Simulation summary

Q: What does PBE give for CrReO₆ (space group P4/mmm) (at 2.5 GPa)?
A: The electronic density of states at the Fermi level N(EF) is 0.310 states/eV per atom.